First-principles data

According to transition-state theory on optB88-vdW//r2SCAN+rVV10 (no better than guessing on published processes), the initial uptake of MoCl5 after the inhibitor butanethiol (100 Pa; a layer with a one-molecule gap in each cell wherever it stays) on bare TiN(100) versus amorphous SiO2 with 4.1 OH per nm² (precursor at 10 Pa) (remark: r2SCAN+rVV10 missed its lab check on sticking probabilities; first steps on ideal surfaces, not a film's selectivity; one patch of a glass that a learned potential made; the limits are for a further step that takes 1 s or no time; the slab has a lower form; this approach missed its lab check on selectivity; uptake on SiO2 may be too low; uptake on TiN(100) is rough) has a lower limit of log10 of the uptake rate on TiN(100) over that on SiO2 (250 °C) of -8.4, a lower limit of log10 of the uptake rate on TiN(100) over that on SiO2 (400 °C) of -7.2, a lower limit of log10 of the uptake rate on TiN(100) over that on SiO2 (550 °C) of -6.1, a upper limit of log10 of the uptake rate on TiN(100) over that on SiO2 (250 °C) of -2.8, a upper limit of log10 of the uptake rate on TiN(100) over that on SiO2 (400 °C) of -2.9 and a upper limit of log10 of the uptake rate on TiN(100) over that on SiO2 (550 °C) of -2.5.